| compound | space group | functional | remark | computed E_gap [eV] |
|---|---|---|---|---|
| Y₄Zr₃O₁₂ | No. 1 | DD-r2SCANH with spin-orbit coupling | - | 6.92 |
| Ac₃Cu₂Si₄ | No. 12 | r²SCAN | - | 0.00 |
| Ho₃ScO₆ | No. 148 | r²SCAN | 4f levels left out | 5.09 |
| CsCd4P3 | P4/mmm | HSE06 | - | 1.20 |